Calculated properties

| formula | space group | case | theory | remark | vacuum work function [eV] | measured |
|---|---|---|---|---|---|---|
| Co<sub>2</sub>SnGe(001) surface | P2<sub>1</sub>/c | 8.1 Å film | HSE06 | - | 4.47 | - |
| Ce<sub>2</sub>O<sub>2</sub>S(11-20) surface | P-3m1 | 5.9 Å film | PBEsol | - | 2.27 | - |
| VMoP2 | P-3m1 | (10-10) surface, 10.9 Å film | r2SCAN | - | 4.88 | - |
| SrLaCu<sub>2</sub>Sb<sub>2</sub>(11-20) surface | P-3m1 | 4.4 Å film | PBEsol | - | 3.29 | - |
| Ti3In2 | - | (10-11) film, about 8 Å thick ({411} on the underlying cubic axes) | PBEsol+SOC | - | 4.18 | - |
| PtPdCu2 | Fm-3m | (110) surface, 10.5 Å film | PBEsol | - | 5.31 | - |
| Ba<sub>3</sub>Sn<sub>2</sub>(100) surface | P4<sub>3</sub>2<sub>1</sub>2 | 13.1 Å film | r2SCAN | - | 2.62 | - |
| AlB2-type YB<sub>2</sub>(10-11) surface | - | 6.8 Å film | HSE06 | - | 3.38 | - |
| hexagonal close-packed Sn(11-20) surface | - | 8.4 Å film | r2SCAN | - | 4.06 | Sn (I41/amd): work function 4.38 eV (average of many determinations) |
| rock-salt ScSe | Fm-3m | (110) surface, 21.0 Å film | HISS | - | 3.00 | - |
| Ir<sub>2</sub>NiCu<sub>2</sub>Al<sub>5</sub>(010) surface | Amm2 | 6.3 Å film | r2SCAN | - | 4.79 | - |
| RhGaSe<sub>3</sub> | - | zinc incorporated on the gallium sublattice in a sheet, 1 in 4 | vdW-DF2 | doubtful | 5.61 | - |
| LaGa<sub>3</sub>Al(100) surface | I4mm | 6.7 Å film | r2SCAN | - | 4.03 | - |
| Ir<sub>3</sub>Co(11-20) surface | R-3m | 6.7 Å film | PBEsol | - | 4.73 | - |
| SrMgAg<sub>2</sub>Ga<sub>2</sub>(10-10) surface | P-3m1 | 11.6 Å film | r2SCAN | - | 4.16 | - |
| RuPt<sub>2</sub>Al<sub>4</sub>(0001) surface | R-3m | 13.7 Å film | r2SCAN | - | 4.76 | - |